{"compound": "AlSiP3", "space_group": "Pnma", "method": "r2SCAN", "density [g/cm³]": 2.77, "energy above competing phases [meV/atom]": 13, "cohesive energy [eV/atom]": 4.07}